First-principles data

Crystal; Symmetry; Case; Functional; Remark; Result
RhAl (rhodium aluminide); Pm3̄m; Y diffusion by exchange with a vacancy, on Rh's site, paired with a vacancy of Rh; RPBE on r²SCAN geometries; "the same calculation in r2SCAN missed its lab check; may not be converged with the cell's size; an upper bound"; extrinsic diffusion activation energy (fixed vacancy concentration) 2.99 eV
amorphous In-Zn mixed oxide with a molar In-to-Zn ratio of 1:5; -; "In atom (bonded to 5 O; 3.69 Å from the defect) at an O vacancy holding one H (charge -1; as H on metal; the missing O was bonded to 2 In and 2 Zn; nearest metals Zn at 1.8 Å, In at 2.3 Å, In at 2.4 Å, Zn at 2.7 Å and Zn at 3.6 Å)"; HSE06 on r²SCAN geometries; "such values missed their lab check, which had only other elements; a learned potential made the glass; it may ionize in a larger cell; metals trap two of the electrons, and in HSE06 such forms are almost never as stable as charge +1"; ¹¹⁵In NMR quadrupolar coupling parameter C_Q 359 MHz
amorphous Si4O5N2; -; reaction Si-N + HCl → Si-Cl + H-N of one molecule with one Si-N bond, at one 1.73 Å bond picked as typical, with the attacked Si bonded to 2 O and 2 N, and the leaving N to 3 Si at angles of 123° and 125° to the bond, in the product; r²SCAN+rVV10; "a learned potential made the glass; the attacked bond doesn't fully break"; "Si···N separation of the attacked centre and the leaving atom 2.08 Å; distance between the attacked Si and the Cl of the molecule 2.13 Å; d(Cl_molecule–H_transferred) 3.68 Å; distance between the leaving-group nitrogen and the transferring hydrogen 1.03 Å"
bare (001) surface of monoclinic HfO₂; -; "surface Hf atom (bonded to 4 O, and to 2 Cl of the adsorbate; 0.8 Å below the adsorbate-free surface's top heavy atom) beside reacted TaCl5 (split into Cl4Ta (on Hf and O) and Cl (on Hf)), coverage 0.95 per nm²"; PBEsol ΔSCF on r²SCAN+rVV10 geometries; "its lab check passed, but had no case like this; the surface is metastable, as it has a lower form; its calibration, in a metal, may not carry over; other products may be lower; less sure for a transition metal in a compound"; Hf 4f7/2 core-level binding energy (CLBE, from the surface's pre-adsorption vacuum level, aligned to one measured peak) 21.99 eV